Computed values

1. Co₂AlSi₂ [#164], (10-10)-oriented surface, t_film = 6.7 Å: GGA-PBEsol WF 4.81 eV
2. Sc₄O₅ [#87], (001)-oriented surface, t_film = 8.6 Å: HSE WF 1.73 eV
3. Y₄ScS₄ [#87], (101)-oriented surface, t_film = 9.1 Å: r²SCAN+SOC WF 2.88 eV
4. LaZnAl [#62], (001)-oriented surface, t_film = 11.2 Å: r²SCAN WF 2.83 eV